Simulation summary

PdGeTe (Pca2_1, #29) / r2SCAN meta-GGA / computed fundamental gap including spin–orbit effects 0.00 eV
Sr2PtCu3 (Pmm2, #25) / r2SCAN meta-GGA / computed fundamental gap including spin–orbit effects 0.00 eV
hP16-WB3 (P63/mmc) / r2SCAN meta-GGA / computed fundamental gap including spin–orbit effects 0.00 eV
MgHfIr2 (Fm-3m, #225) / r2SCAN meta-GGA / computed fundamental gap including spin–orbit effects 0.00 eV
MgAg6Sb (P4/mmm) / r2SCAN meta-GGA / computed fundamental gap including spin–orbit effects 0.00 eV
Ba10YBi9O30 (P-1, #2) / HSE06 hybrid DFT / computed fundamental gap including spin–orbit effects 1.00 eV
SrZrPt2Ga2 (P-3m1, #164) / r2SCAN meta-GGA / computed fundamental gap including spin–orbit effects 0.00 eV
Pt3CuZn (C2/c) / r2SCAN meta-GGA / computed fundamental gap including spin–orbit effects 0.00 eV
Ti5AlSn2 (I4/mcm, #140) / r2SCAN meta-GGA / computed fundamental gap including spin–orbit effects 0.00 eV
Zr2GaSn (P2_1/m, #11) / r2SCAN meta-GGA / computed fundamental gap including spin–orbit effects 0.00 eV
MgPtIn5 (P4/mmm) / r2SCAN meta-GGA / computed fundamental gap including spin–orbit effects 0.00 eV
La2Ir4PdAs3 (P-4m2) / r2SCAN meta-GGA / computed fundamental gap including spin–orbit effects 0.00 eV